When oxygen vacancy near the a-Al₂O₃/a-InGa₃Zn₂O₈ interface (0.3 Å into the a-InGa₃Zn₂O₈ from interface 1) is calculated with HSE06 (remark: one site in one model; a metastable level; the glass itself may hold the carrier; this method missed its lab check), the defect level (+1/0) above EV of a-InGa₃Zn₂O₈ is 2.14 eV.